We ran hybrid DFT (HSE06) on AsTiZr (space group I4/mmm) (at 10 GPa) and found that its calculated bandgap is 0.00 eV. When BiSb3S6 (space group Cm) (at 1 GPa) is calculated with HSE06+D3(BJ), the calculated E_g^dir is 0.926 eV. We ran N12 on ordered GaP0.6Sb0.4 (space group R3m) and found that its frequency of the lowest Γ-point optical mode (negative values denote imaginary frequencies) is 37.32 1/cm. We ran mBEEF on RuRh2Pt (space group P4/mmm) and found that its volume is 13.7 Å^3/atom. We ran DFT (r2SCAN) on BaO6Sb2 (space group P4/mmm) (+2% (001) biaxial strain, out-of-plane dimension fixed) and found that its density of states within about 0.2 eV of the Fermi energy is 0.233 states/eV per atom, its strain energy E_s is 13.23 meV atom⁻¹ and its mean in-plane normal stress in the tension-positive convention is 7.022 GPa. When Zn5S3Te2 (space group I-4m2) is calculated with DFT (PBEsol), the formation energy is -0.61 eV per atom. We ran evGW@r2SCAN on K3InBr4 (space group I4/mmm) (+1.2% biaxial strain in the (001) plane) and found that its calculated E_g^dir is 4.879 eV. When O8Ta2TiV (space group Imm2) is calculated with hybrid DFT (HSE06), the bulk elastic modulus is 196 GPa. When tetragonal CHN (at 3 GPa) is calculated with HSE06+D3, the volume is 10.8 Å^3/atom. We ran hybrid DFT (HSE06) on ordered Sc0.75Al0.25N (space group R-3m) and found that its calculated E_g^dir is 2.668 eV. We ran DFT-LDA on MgO3Si (space group R32) and found that its harmonic mean of the directional hole effective masses is 2.700 mₑ, its G_VRH is 137.0 GPa, its Hill Young's modulus E_H is 342.6 GPa, its C11 is 400.6 GPa and its C12 is 157.7 GPa. As measured, MgO3Si (orthorhombic perovskite, Pnma) has a shear modulus of 184 GPa. As measured, MgO3Si (phase not stated) has a Young's modulus of 90 GPa (ceramic). When N2NbRu (space group Pmc21) is calculated with SevenNet-0 (machine-learned potential), the G_VRH is 54.50 GPa, the Hill Young's modulus E_H is 135.7 GPa, the VRH Poisson's ratio is 0.245, the polycrystalline longitudinal sound velocity is 4.652 km s⁻¹, the transverse sound velocity v_t of the polycrystalline aggregate is 2.703 km s⁻¹ and the Debye temperature (elastic) is 386.3 K.